Within r²SCAN+rVV10 with HSE06 band edges, Ru(11-20)/MoSSe monolayer (Se side down) (remark: this method failed a lab check: a barrier's change between two contacts, against spectra) is found to have an electron barrier of 1.039 eV and a hole barrier of 0.908 eV. the AlAs(110)–W interface was studied in r²SCAN with HSE06 band edges (remark: this method failed a lab check: a barrier's change between two contacts on one III–V crystal; this method failed a lab check: a barrier's change between two nitrides or other such compounds on Si or Ge), where its electron barrier equals 0.58 eV and its hole barrier equals 1.42 eV. Within r²SCAN+rVV10 with HSE06 band edges, a Fm-3m Rh(111)/P63mc BeO(0001)A stack (remark: this method failed a lab check: a barrier's change between two metals on one substrate) is found to have an electron barrier of 5.56 eV and a hole barrier of 4.03 eV. Within r²SCAN+rVV10 with HSE06 band edges, a R32 Ni3S2(10-11)/P-3m1 Pr2O2S(01-11) stack (remark: this method failed a lab check: a barrier's change between two metals on one substrate; 4f levels left out) is found to have an electron barrier of 1.48 eV and a hole barrier of 2.39 eV. a P3121 IrGe4(0001)/P-3m1 HfS2(0001) stack was studied in r²SCAN+rVV10 with HSE06 band edges (remark: this method failed a lab check: a barrier's change between two metals on one substrate), where its electron barrier equals 0.22 eV and its hole barrier equals 1.62 eV. Within r²SCAN with HSE06 band edges, YSi on Ge(111) is found to have an electron barrier of 0.43 eV and a hole barrier of 0.22 eV. a Pm-3m Ba3SnO(100)/Pnma AlO2H(100) stack was studied in r²SCAN+rVV10 with HSE06 band edges (remark: this method failed a lab check: a barrier's change between two metals on one substrate), where its electron barrier equals 1.91 eV and its hole barrier equals 5.94 eV. a Pnma MoGe2(100)/P63mc CdS(10-10) stack was studied in r²SCAN+rVV10 with HSE06 band edges (remark: this method failed a lab check: a barrier's change between two metals on one substrate), where its electron barrier equals 0.19 eV and its hole barrier equals 2.00 eV. Within r²SCAN+rVV10 with HSE06 band edges, a Pm-3m MgAg(100)/I41/amd Mg2NF(001) stack (remark: this method failed a lab check: a barrier's change between two metals on one substrate) is found to have an electron barrier of 1.90 eV and a hole barrier of 1.77 eV. Within r²SCAN+rVV10 with HSE06 band edges, Ti3C2Cl2/MoSi2N4 monolayer (remark: this method failed a lab check: a barrier's change between two contacts, against spectra) is found to have an electron barrier of 1.24 eV and a hole barrier of 1.137 eV. Within r²SCAN with HSE06 band edges, the InGaAs2(001)–NiGe interface (remark: this method failed a lab check: a barrier's change between two contacts on one III–V crystal; this method failed a lab check: a barrier's change between two nitrides or other such compounds on Si or Ge) is found to have an electron barrier of -0.08 eV and a hole barrier of 0.60 eV. Within r²SCAN+rVV10 with HSE06 band edges, an Im-3m Ta(110)/P63/mmc SrCuAs(11-20) stack (remark: this method failed a lab check: a barrier's change between two metals on one substrate) is found to have an electron barrier of 0.27 eV and a hole barrier of 0.25 eV. Within r²SCAN with HSE06 band edges, ScNiGa2 on SiGe(001) (remark: this method failed its lab check) is found to have an electron barrier of 0.46 eV and a hole barrier of 0.57 eV. Within r²SCAN with HSE06 band edges, the GaN(000-1)–VP interface (remark: this method failed its lab check) is found to have an electron barrier of 0.42 eV and a hole barrier of 2.74 eV. an I4/mmm TiAl3(112)/R-3c Ga2O3(01-12) stack was studied in r²SCAN+rVV10 with HSE06 band edges (remark: this method failed a lab check: a barrier's change between two metals on one substrate), where its electron barrier equals 0.75 eV and its hole barrier equals 3.88 eV. a P63/mmc Nb4AlC3(0001)/Pnnm PtO2(110) stack was studied in r²SCAN+rVV10 with HSE06 band edges (remark: this method failed a lab check: a barrier's change between two metals on one substrate), where its electron barrier equals 1.13 eV and its hole barrier equals 0.99 eV. Within r²SCAN+rVV10 with HSE06 band edges, Pm-3m HfRu(110) on Imma Zn2SnO4(100) [spinel (110)] (remark: this method failed a lab check: a barrier's change between two metals on one substrate) is found to have an electron barrier of -0.52 eV and a hole barrier of 3.34 eV. Within r²SCAN with HSE06 band edges, the Si(110)–Ni3Si interface, with interfacial Se (remark: this method failed its lab check) is found to have an electron barrier of 0.40 eV and a hole barrier of 0.72 eV. Within r²SCAN+rVV10 with HSE06 band edges, a R-3c LaCuO3(01-12)/P4/nmm WO3(001) stack (remark: this method failed a lab check: a barrier's change between two metals on one substrate) is found to have an electron barrier of -0.38 eV and a hole barrier of 2.04 eV. the ZnTe(110)–NbPt2 interface was studied in r²SCAN with HSE06 band edges (remark: this method failed its lab check), where its electron barrier equals 1.11 eV and its hole barrier equals 0.85 eV. Within r²SCAN with HSE06 band edges, the Si(111)–CuS2 interface (remark: this method failed its lab check) is found to have an electron barrier of 0.63 eV and a hole barrier of 0.49 eV. Fe(110) on top of LiGaO2(010) (β-NaFeO2 structure) was studied in r²SCAN+rVV10 with HSE06 band edges, where its electron barrier equals 1.20 eV. a Pnma ZrPtGe(001)/P63mc InN(10-10) stack was studied in r²SCAN+rVV10 with HSE06 band edges (remark: this method failed a lab check: a barrier's change between two metals on one substrate), where its electron barrier equals -0.69 eV and its hole barrier equals 1.37 eV. Within r²SCAN+rVV10 with HSE06 band edges, a Pm-3m ScAl3(110)/C2/c ZrMo2O8(001) stack (remark: this method failed a lab check: a barrier's change between two metals on one substrate) is found to have an electron barrier of 0.38 eV and a hole barrier of 3.95 eV.